With r²SCAN+rVV10, we obtain for a cluster of 2 Bi atoms on a MoSe2 monolayer (lowest flat-lying form) a shortest Bi-Bi distance in the cluster of 2.68 angstrom, a nearest-neighbor distance to a surface Se atom of 3.56 angstrom, a qB(cluster) of 0.11 e, a sum of the Hirshfeld spin moments of the cluster atoms of 0.1 μ_B and an energy to detach the cluster from the support with its shape held frozen (positive if bound) of 0.43 eV.
With r²SCAN+rVV10, we obtain for Bi_6 cluster on β-Si3N4(10-10) with 4.5 NH2 and 4.5 NH groups per nm² (lowest heaped or upright form) a shortest Bi-Bi distance in the cluster of 3.00 angstrom, a nearest-neighbor distance to a surface H atom of 3.04 angstrom, a qB(cluster) of 0.08 e, a sum of the Hirshfeld spin moments of the cluster atoms of 0.0 μ_B and an energy to detach the cluster from the support with its shape held frozen (positive if bound) of 1.04 eV.